First-principles data

According to DFT-HSE06, KBO2 (R-3c, rhombohedral) has a calculated smallest valence-to-conduction band separation at the same k-point of 5.98 eV.